First-principles data

BaPbO2 (P4/mmm) by r²SCAN+rVV10 → electron effective mass m* 0.20 m_e
B₂PAs (R3m, No. 160), (101̄0)-plane biaxial strain: +2.4%, cell clamped out of plane by DFT (PBEsol) → electron effective mass m* 0.30 m_e
Cs₂NbO₃F (I4mm, No. 107), in the unit cell of Rb₂NbO₃F by HSE06 hybrid DFT (remark: doubtful) → electron effective mass m* 0.45 m_e
PbZrSi2O7 (C2) by DFT (PBEsol) → electron effective mass m* 1.13 m_e
C₄H₁₀F₄SiS₂ (P2₁/c, No. 14) by DFT-LDA → electron effective mass m* 1.25 m_e
MgZn₂Cl₆ (C2/m, No. 12), biaxial ε∥ = -0.75%, (001) plane by rVV10 → electron effective mass m* 0.40 m_e
LuScTa₂N₄O₂ (Fmm2, No. 42) by mBEEF (remark: doubtful) → electron effective mass m* 0.60 m_e
wurtzite-stannite MgCu₂SiS₄, biaxial ε∥ = +0.5%, (001) plane by DFT (PBEsol) → electron effective mass m* 0.23 m_e